DFT results

With DD-PBE0 on HSE06 geometries, we obtain for Mo replacing Ga (Mo(Ga)) in beta-gallium oxide (charge +2, spin 1/2, on the Ga site with 6 O at a mean 2.00 Å, about Cs symmetry, nucleus: Ga with 6 O at 1.91 to 2.11 Å, 3.14 Å from the atom with the most spin, mean of 2 alike) (remark: the isotropic part lacks core polarization) an isotropic hf interaction constant a of ⁶⁹Ga of 125 MHz and a b(⁶⁹Ga) (axial hf term, A∥ = a + 2b) of 3.41 MHz.
With PBEsol on HSE06 geometries, we obtain for the F–Mn complex (F(i)–Mn(Ga)) in gallium nitride (charge +2, spin 1/2, about Cs symmetry, nucleus: Ga with 4 N at 1.92 to 2.01 Å, 3.04 Å from the atom with the most spin, mean of 2 alike) (remark: may be spin-contaminated; the isotropic part lacks core polarization) an isotropic hf interaction constant a of ⁶⁹Ga of 34.0 MHz and a b(⁶⁹Ga) (axial hf term, A∥ = a + 2b) of 3.22 MHz.